OsGaTl [I4mm] was studied in r2SCAN (remark: doubtful), where its unit-cell parameter c equals 9.825 Å and its ⟨dNN⟩ (Tl site, 10-fold coordination) equals 3.037 Å. tetragonal NiPtTiZn [I-4m2] (-1.5% uniaxial strain along [100]) was studied in r2SCAN, where its unit-cell parameter c equals 7.315 Å, its density equals 11.30 g/cc, its average nearest-neighbor distance ⟨dNN⟩ equals 2.629 Å, its shortest Pt nearest-neighbour distance equals 2.643 Å, its maximum first-shell bond length around platinum equals 2.716 Å and its ⟨ε⊥⟩ equals 0.655 %. Within r2SCAN, tetragonal CSi [P4_2/mnm] (-2% uniaxial strain along [100]) is found to have a unit-cell parameter c of 3.082 Å, a density of 3.135 g/cc, an average nearest-neighbor distance ⟨dNN⟩ of 1.854 Å, a shortest C nearest-neighbour distance of 1.854 Å, a maximum first-shell bond length around carbon of 1.902 Å and a ⟨ε⊥⟩ of 0.403 %. In experiments on unstrained CSi (α, P63mc), the density is 3.2 g/cm³ (ceramic, sintered). Within r2SCAN+D3(BJ), rhombohedral Cl6Rb2Zr [R-3] (+2.4% biaxial strain in the (11-20) plane) is found to have a unit-cell parameter c of 17.89 Å, a density of 2.968 g/cc, an average nearest-neighbor distance ⟨dNN⟩ of 2.702 Å, a shortest Zr nearest-neighbour distance of 2.469 Å, a maximum first-shell bond length around zirconium of 2.478 Å and an εzz (z normal to the (11-20) plane) of -1.305 %. Measurements on unstrained Cl6Rb2Zr (Fm-3m) find a density of 2.94 g/cm³ (298 K). Sc3Ni2Zn [P4/mmm] (+1.2% biaxial strain in the (100) plane) was studied in PBEsol, where its unit-cell parameter c equals 9.678 Å, its density equals 5.383 g/cc, its average nearest-neighbor distance ⟨dNN⟩ equals 2.738 Å, its shortest Zn nearest-neighbour distance equals 2.868 Å, its maximum first-shell bond length around zinc equals 3.280 Å and its εzz (z normal to the (100) plane) equals -1.127 %. Within r2SCAN+D3(BJ), triclinic AlHSe [P1] (remark: doubtful) is found to have a unit-cell parameter c of 10.59 Å. rhombohedral N2O2Pt [R-3m] (+1.5% biaxial strain in the (0001) plane) was studied in HSE06+D3 (remark: doubtful: two programs disagree under rev-vdW-DF2), where its unit-cell parameter c equals 24.23 Å. trigonal AsCuS [P-3m1] (-1.6% biaxial strain in the (10-10) plane) was studied in r2SCAN, where its unit-cell parameter c equals 9.276 Å, its density equals 4.985 g/cc, its average nearest-neighbor distance ⟨dNN⟩ equals 2.247 Å, its shortest S nearest-neighbour distance equals 2.154 Å, its maximum first-shell bond length around sulfur equals 2.255 Å and its εzz (z normal to the (10-10) plane) equals 1.776 %. Experiment gives unstrained AsCuS (lautite, Pna21) a density of 4.9 g/cm³.